DFT results

hybrid DFT (HSE06) gives the (100) surface plane of tetragonal ZrMoN (P4/nmm, No. 129) (4.8 Å film) (remark: doubtful: it includes the strain energy of another functional's geometry) a surface energy σ of 3.20 J m⁻². LAK gives a neutral Mg vacancy in a sheet of MgSn3O4 (32-atom cell) a net spin magnetisation per cell of 2 μ_B and a largest local spin magnetic moment μ_spin of 0.379 μ_B. DFT (r2SCAN) predicts that the point defect Cd_Zn in tetragonal ZrCo2Zn (P4/mmm, No. 123) (1 in 8) has a density of electronic states g(E) within roughly 0.4 eV on either side of the Fermi level of 0.306 states/eV per atom. DFT (r2SCAN) predicts that the (001) surface of K2HgTe2 (C2/m) (8.4 Å film) has a surface energy σ of 0.10 J m⁻². hybrid DFT (HSE06) predicts that the (100) surface of Sr2TiO3F2 (P4/nmm) (5.6 Å film) has a surface energy σ of 0.74 J m⁻². DFT (r2SCAN) predicts that the point defect Zn_Ga (next to 8 Ga, 2 La and 2 Sc) in tetragonal LaScGa6 (P4/mmm, No. 123) (1 in 24) (remark: doubtful: the cell, or its vacuum, may be too small for this result) has an average distance from the dopant site to its 12 nearest neighbors of 2.959 Å. HISS predicts that the (010) surface plane of orthorhombic Mg8Ag2In (Imm2, No. 44) (7.1 Å film) (remark: doubtful: it includes the strain energy of another functional's geometry) has a surface energy σ of 0.75 J m⁻². DFT (r2SCAN) predicts that Be substituting for Zn in LiNbO3-type ZnTiO3 (R3c) (1 in 8) has a substitutional energy of -1.54 eV. DD-RSH-CAM gives the point defect Vac_Zn^0 (site 5 of 7) in monoclinic MgZn7O8 (Cm, No. 8) (32-atom cell) (remark: doubtful) a theoretical largest spacing between adjacent energy levels near the Fermi level of 1.725 eV. PET-MAD-S 1.6 (machine-learned potential) predicts that Li2SrCaMg2Si2N6 (C2) has a transverse sound velocity vt of the polycrystalline aggregate of 4.753 km s⁻¹ and an elastic-constant Debye temperature TD of 684.1 K. MACE-MPA-0 (machine-learned potential) predicts that triclinic Be4Si3GeP2Sb2As4 (P1, No. 1) has a highest Γ-point phonon frequency of the simulation cell of 561.2 cm⁻¹ and a mixing energy relative to Be2Ge2PSbAs2 and Be2Si2PSbAs2 in the P1 structure of -3.774 meV/atom. mBEEF predicts that the point defect Vac_Ag^0 (5-fold site) in tetragonal Ca2MgAg3Al4 (P-4m2, No. 115) (30-atom cell, from the pure elements) (remark: doubtful: it includes the strain energy of another functional's geometry) has a ΔEf of 1.50 eV. hybrid DFT (HSE06) gives the point defect Va_V^0 in tetragonal ScVAu4 (P4/mmm, No. 123) (24-atom cell) a density of electronic states g(E) within roughly 0.4 eV on either side of the Fermi level of 0.320 states/eV per atom, a near-EF spin polarization of -10.59 %, a net spin magnetisation per cell of 7.45 μ_B and a largest local spin magnetic moment μ_spin of 2.580 μ_B. hybrid DFT (HSE06) gives the (10-10) surface of CaZnIn (P-62m) (18.8 Å film) a density of electronic states g(E) within roughly 0.2 eV on either side of the Fermi level of 0.431 states/eV per atom. hybrid DFT (HSE06) predicts that the point defect Ag_Cu in monoclinic Rb2CuCl2Br2 (P21/c, No. 14) (1 in 4) (remark: doubtful) has a net spin magnetisation per cell of 4 μ_B and a largest local spin magnetic moment μ_spin of 0.560 μ_B. hybrid DFT (HSE06) predicts that tetragonal MnCu3Al4 (P4/mmm, No. 123) has a theoretical bandgap of 0.00 eV. r²SCAN+SOC predicts that the point defect As_Sn (next to 4 Ag, 2 Cu and 8 Ni) in tetragonal Ni8AgCu3Sn4 (P4/mmm, No. 123) (1 in 8) (remark: doubtful: it includes the strain energy of another functional's geometry) has a substitutional energy of 0.23 eV. HSE06+SOC gives the point defect Sn_Ir in cubic CsBaIrH6 (F-43m, No. 216) (1 in 8) a theoretical largest spacing between adjacent energy levels near the Fermi level of 2.934 eV, a theoretical highest occupied to lowest unoccupied eigenvalue gap of 0.558 eV, a net spin magnetisation per cell of 0.991 μ_B and a largest local spin magnetic moment μ_spin of 0.031 μ_B. MS-PBEl predicts that the point defect Ag_Pt in tetragonal diplatinum silicide (1 in 16) (remark: doubtful: it includes the strain energy of another functional's geometry) has a substitutional energy of 1.78 eV. hybrid DFT (HSE06) gives orthorhombic MgZn7SeTe7 (Pmm2, No. 25) an average distance from Zn to its 4 nearest neighbors of 2.648 Å. HSE12s predicts that Ag4Hg2SiGeS8 (Pm) has a median ħω of optical transitions of 6.504 eV. DFT-PBEsol gives rhombohedral CrTiSiN (R3m, No. 160) a net magnetic moment μ of 0.16 μB per atom. PET-OMat-S (machine-learned potential) gives monoclinic MgCdZn4P4 (C2/m, No. 12) a ΔHf of -0.24 eV atom⁻¹. DFT (r2SCAN) predicts that Heusler ErPd2Sn has a net magnetic moment μ of 0.74 μB per atom. r²SCAN+SOC gives tetragonal TiNb2Ru3 (P4/mmm, No. 123) (remark: doubtful: it includes the strain energy of another functional's geometry) a ΔHf of -0.44 eV atom⁻¹. DFT (r2SCAN) gives the (100) surface plane of orthorhombic Hf3CoGe2 (Pnma, No. 62) (5.3 Å film) a surface energy σ of 1.91 J m⁻². TPSSh gives monoclinic In2AlPSbAs (Pm, No. 6) (remark: doubtful: it includes the strain energy of another functional's geometry) a mixing energy relative to In2AlPAs2 and In2AlPSb2 in the Pm structure of 3.866 meV/atom. r²SCAN+D3(BJ) gives the point defect Mg_As in monoclinic AsOF (P21/c, No. 14) (1 in 8) a substitutional energy of -1.87 eV. hybrid DFT (HSE06) predicts that the point defect Sn_Ti in tetragonal dititanium carbide (I41/amd, No. 141) (1 in 16) (remark: doubtful: it includes the strain energy of another functional's geometry) has a substitutional energy of 2.79 eV. DFT-PBEsol predicts that hexagonal HfTa2AlC2 (P63/mmc, No. 194) has an elastic stiffness constant C33 of 359.3 GPa, an elastic stiffness constant C44 of 172.0 GPa and a νH of 0.217. EAM (force field) predicts that A15 Mo3Pt (Pm-3n, No. 223) has a K0 of 260 GPa. hybrid DFT (HSE06) predicts that the (001) surface plane of orthorhombic MgScPt (Pnma, No. 62) (4.1 Å film) has a theoretical bandgap of 0.00 eV.